Crystal  Symmetry  Theory  Result
SrSiAs2  C2/c  r2SCAN+rVV10  calculated VBM–CBM gap 1.09 eV
Cu5ZnIn2  P4/mmm  r²SCAN  real part of the dielectric constant at a wavelength of 633 nm -0.24; absorptive part ε2 of the complex permittivity for 633 nm light 13
Ba2ScNpO6  Fm-3m  r²SCAN  size of the spin moment per neptunium atom with spin-orbit interaction included 1.67 μ_B
NbMnFeSn  F-43m  r²SCAN  bulk-to-shear modulus ratio 1.88; speed of longitudinal sound waves 5.17 km s⁻¹; vt 2.89 km s⁻¹; average sound velocity 3.21 km s⁻¹; Debye characteristic temperature 384 K; minimum lattice thermal conductivity 0.98 W/(m·K)
Cs2SiPo3  C2/m  r2SCAN+rVV10  volume 45.4 A^3/atom
WFe2Pt9  P4/mmm  r²SCAN  formation enthalpy -0.27 eV atom⁻¹
SrPbGeO4  P212121  r²SCAN  bandgap pressure coefficient αP -1.0 meV/GPa; calculated change in band gap per unit volumetric strain 0.06 eV; calculated dE_g^dir/d ln V -0.81 eV; bulk modulus under hydrostatic loading 63.6 GPa
AgCuPtF6  P42nm  r²SCAN  energy separation between the two highest valence bands 0.00 eV
RbKVSeS2  C2/m  r2SCAN+rVV10  electron band mass 2.70 mₑ
C6H8MnN8O4  Pnnm  r2SCAN+rVV10  mean Bader effective charge QB of Mn 1.56 e; mean Bader effective charge QB of C 1.28 e; mean Bader effective charge QB of O -1.28 e; mean Bader effective charge QB of N -0.84 e; mean Bader effective charge QB of H 0.32 e
Cs2LiLuBi2  Ibam  r2SCAN+rVV10  magnitude of CQ(Li) 0.064 MHz; highest nuclear quadrupole resonance frequency of lithium 0.035 MHz; Vzz at the Lu nucleus 11.2 ×10²¹ V/m²; ηQ(Lu) 0.87; magnitude of CQ(Lu) 944 MHz; highest nuclear quadrupole resonance frequency of lutetium 186 MHz
Au7Sn  C2/m  r²SCAN  density of states at the Fermi level with spin-orbit coupling 0.31 per eV per atom
LaHAt2  P63/mmc  HSE  calculated minimum direct band gap 3.55 eV; calculated band gap with SOC 2.80 eV; calculated smallest direct gap including spin–orbit coupling (SOC) 2.82 eV
HfNb15  Pm-3m  r²SCAN  plasma energy ħω_p 7.24 eV; root mean square (RMS) electron velocity on the Fermi surface 5.02 ×10⁵ m/s; interconnect figure of merit ρλ 5.07 ×10⁻¹⁶ Ω m²
RhGe2  C2/m  r²SCAN  average volume of rhodium atoms by Bader partitioning 17.0 Å3; average volume of germanium atoms by Bader partitioning 15.8 Å3
KOsTeO6  P312  r²SCAN  Vzz at the K nucleus -2.23 ×10²¹ V/m²; ηQ(K) 0.02; magnitude of CQ(K) 3.25 MHz; highest nuclear quadrupole resonance frequency of potassium 1.63 MHz; Vzz at the Te nucleus 6.06 ×10²¹ V/m²; ηQ(Te) 0.24
ZnScRhO4  Imma  r²SCAN  bulk-to-shear modulus ratio 2.99; speed of longitudinal sound waves 6.69 km s⁻¹; vt 3.22 km s⁻¹; average sound velocity 3.62 km s⁻¹; Debye characteristic temperature 480 K; minimum lattice thermal conductivity 1.4 W/(m·K)
WMo2Te4Se2  P3m1  r2SCAN+rVV10  bandgap pressure coefficient αP 37.9 meV/GPa; calculated change in band gap per unit volumetric strain -1.20 eV; calculated dE_g^dir/d ln V -1.20 eV; bulk modulus under hydrostatic loading 31.6 GPa
YZrCu6  Pmm2  r²SCAN  density of states at the Fermi level 0.63 per eV per atom
Pb3VBr8  R-3m  r2SCAN + spin-orbit coupling  MAE per unit volume 0.022 MJ/m³; E_MCA 0.056 meV per magnetic atom
Sc2Zn5Ga  Cmcm  r²SCAN  plasma energy ħω_p 3.51 eV; root mean square (RMS) electron velocity on the Fermi surface 4.09 ×10⁵ m/s; interconnect figure of merit ρλ 17.6 ×10⁻¹⁶ Ω m²; ħω_p,min 3.11 eV; ωp,max 4.10 eV; ρλ product along the best axis 13.5 ×10⁻¹⁶ Ω m²
SbTeSe3  P21/m  r2SCAN+rVV10  normalized first moment of the occupied Te 5p projected density of states about EF -3.63 eV; 4p orbital population per Se atom (occupied states) 4.4; normalized first moment of the occupied Se 4p projected density of states about EF -3.03 eV
AgPtF6  P-1  r²SCAN  bulk-to-shear modulus ratio 2.71; speed of longitudinal sound waves 2.86 km s⁻¹; vt 1.42 km s⁻¹; average sound velocity 1.60 km s⁻¹; Debye characteristic temperature 199 K; minimum lattice thermal conductivity 0.56 W/(m·K)
Sn3TeSe8  R-3m  r2SCAN+rVV10  mean Bader effective charge QB of Sn 1.36 e; mean Bader effective charge QB of Te 0.91 e; mean Bader effective charge QB of Se -0.63 e